First-principles data

Ge4SnSiN8 [Pm, #6] / vdW-DF-cx (remark: doubtful) / hole effective mass (harmonic mean over directions): 1.694 m0
Cd6S5Te [P1, #1] / PBEsol (remark: doubtful) / hole effective mass (harmonic mean over directions): 0.250 m0
Hf2GeSi3N8 [Pm, #6] / GLLB-SC (remark: doubtful) / hole effective mass (harmonic mean over directions): 2.846 m0
AlGaAsSb [P3m1, #156] / r2SCAN / hole effective mass (harmonic mean over directions): 0.185 m0